HSE06@PBE run on rhombohedral CdZnSn₂O₆ (R3, #146) finished: calculated band gap = 2.91 eV
WC run on PbPd2O3 (Cmmm) finished: density of electronic states g(E) within roughly 0.2 eV on either side of the Fermi level = 0.658 states/eV per atom
PBE+U run on rhombohedral LiFe₃Co₂O₈ (R3m, #160) finished: magnetic moment = 0.79 Bohr magnetons per atom
WC run on orthorhombic calcium titanate (CaTiO₃) (Amm2, #38) finished: orientationally averaged effective hole mass (harmonic average) = 1.316 mₑ